formula & symmetry & case & method & electron effective mass [m₀] \\
\hline
rhombohedral ordered Ba0.5Sr0.5O & R-3m & -4.5% equibiaxial strain in (0001), other strain components zero & WC & 0.50 \\